Simulation summary

When N on O's site in amorphous InGaZnO4 of low density (4.75 g/cm³) (charge +1, as N bonded to an O, with O bonded to Zn at 1.98 Å, Zn at 2.01 Å, In at 2.43 Å, and N bonded to Ga at 1.96 Å, In at 2.15 Å, In at 2.15 Å) is calculated with DFT-r2SCAN (remark: a learned potential made the glass), the interatomic distance of the O–N bond is 1.544 Å, the ω_max of the defect (harmonic, host fixed) is 775 cm⁻¹, the AIM charge q(O) of that atom is -0.92 e and the AIM charge q(N) of that atom is -0.92 e.
When N_O in amorphous In-Ga-Zn-O (In:Ga:Zn = 5:1:6) (charge +1, as N bonded to an O, with O bonded to Zn at 1.95 Å, Zn at 2.07 Å, and N bonded to Ga at 1.90 Å, Zn at 1.93 Å, In at 2.23 Å) is calculated with DFT-r2SCAN (remark: a learned potential made the glass), the interatomic distance of the O–N bond is 1.488 Å, the ω_max of the defect (harmonic, host fixed) is 822 cm⁻¹, the AIM charge q(O) of that atom is -0.86 e and the AIM charge q(N) of that atom is -0.89 e.